First-principles data

W2Nb2Se3Te5 (P3m1) by rev-vdW-DF2 (remark: doubtful) → density of states within about 0.4 eV of the Fermi level 0.472 states/eV per atom
titanium aluminum carbide 312 MAX phase, uniaxial ε_[11-20] = +3%, ε⊥ = 0 by PBE → density of states within about 0.4 eV of the Fermi level 0.330 states/eV per atom, energy relative to the unstrained cell 11.74 meV/atom, uniaxial stress, positive in tension 9.617 GPa
InB5P6 (Amm2) by LDA → density of states within about 0.4 eV of the Fermi level 0.091 states/eV per atom
HfNbTi2O8 (Cm), +1.5% biaxial strain in the (001) plane, other dimensions held by PBE (remark: doubtful) → density of states within about 0.4 eV of the Fermi level 0.370 states/eV per atom